First-principles data

4H-SiC, N–N defect pair (N_{C}–N_{i}), polytype 4H, quasicubic (k) C lattice site, defect charge +1, total spin 1/2, point group ≈ Cs by PBEsol on HSE06 geometries -> net spin on all the C atoms 0.76 electrons, net spin on all the N atoms 0.09 electrons, net spin on all the Si atoms 0.15 electrons